{"formula": "indium zinc oxide (amorphous, 5 In per 1 Zn)", "case": "In atom (bonded to 6 O; 2.88 Å from the defect) at an O vacancy (charge +2; the missing O was bonded to 4 In; nearest metals In at 2.0 Å, In at 2.5 Å, In at 2.9 Å, In at 3.0 Å and Zn at 3.2 Å)", "xc": "HSE06 on r2SCAN geometries", "remark": "such values missed their lab check, which had only other elements; a learned potential made the glass; includes a lasting rearrangement of the glass", "¹¹⁵In NMR quadrupolar coupling parameter C_Q [MHz]": 123}
{"formula": "non-crystalline In–Ga–Zn oxide with [In]:[Ga]:[Zn] = 3:2:1", "case": "In atom (bonded to 5 O; 3.78 Å from the defect) at an O vacancy holding two H (charge +2; as one H on metal and a hydroxyl; the missing O was bonded to 2 In, 1 Ga and 1 Zn; nearest metals Zn at 1.8 Å, Ga at 1.9 Å, In at 2.8 Å, In at 2.8 Å and In at 3.2 Å)", "xc": "HSE06 on r2SCAN geometries", "remark": "such values missed their lab check, which had only other elements; a learned potential made the glass", "¹¹⁵In NMR quadrupolar coupling parameter C_Q [MHz]": 287}